| crystal | system | theory | remark | result |
|---|---|---|---|---|
| MoO$_{2}$Cl$_{2}$/O-terminated TiN(111), the O filling every site of the would-be next N layer | adsorbed as the whole molecule, 1.08 per square nanometre | r2SCAN+rVV10 | an idealized termination; a bond of the surface opens | minimum O-Ti distance between adsorbate O and surface Ti 1.83 angstrom; largest adsorption-induced change in Mo-O bond length 0.196 angstrom; largest adsorption-induced change in Mo-Cl bond length 0.011 angstrom |
| NO on the bare (001) surface of TiSi$_{2}$ in the C54 structure | adsorbed as the whole molecule, 0.64 per square nanometre | rev-vdW-DF2 | the thin slab distorts; the surface is metastable, as it has a lower form; at best metastable, as a reacted form is lower in r2SCAN+rVV10 | minimum O-Ti distance between adsorbate O and surface Ti 1.94 angstrom |